formula  symmetry  functional  volume-normalized absorption cross section of a small nanosphere in water (400–700 nm) [μm²/μm³]  volume-normalized absorption cross section of a small nanosphere in water (700–1350 nm) [μm²/μm³]
cubic TiC  -  r2SCAN meta-GGA  12  5.7
monoclinic Y₄RuIr intermetallic  P2₁/c  r2SCAN meta-GGA  16  5.2
cubic Nb₆NiRu intermetallic  Pm-3  r2SCAN meta-GGA  9.0  2.5
tetragonal calcium rhodium phosphide (CaRh₂P₂)  I4/mmm  r2SCAN meta-GGA  17  4.9
marcasite-type CrSb₂  -  r2SCAN meta-GGA  9.3  2.6
tetragonal ZrPd₆Au₂ intermetallic  P4₂/mnm  r2SCAN meta-GGA  13  5.2
cubic LaMgRh₄ intermetallic  F-43m  r2SCAN meta-GGA  18  3.5
tetragonal MgNi₄Al₈ intermetallic  I4/mmm  r2SCAN meta-GGA  12  5.1
hexagonal ScAg₂In intermetallic  P6₃/mmc  r2SCAN meta-GGA  16  7.4
orthorhombic scandium ruthenium hydride (ScRuH)  Pmma  r2SCAN meta-GGA  12  3.6
orthorhombic Sr₂Pt₂In intermetallic  Immm  r2SCAN meta-GGA  24  8.4
Sr4Au2O  I4/mmm  r2SCAN meta-GGA  51  8.3
monoclinic LaGa₂Al₃ intermetallic  C2/m  r2SCAN meta-GGA  10  3.1
tetragonal Y₂MgAu₃Ga₄ intermetallic  P-4m2  r2SCAN meta-GGA  18  7.1
orthorhombic Sc₄TeS₂  Cmcm  r2SCAN meta-GGA  29  7.1
HfPd7Ge2  I4/mmm  r2SCAN meta-GGA  12  4.3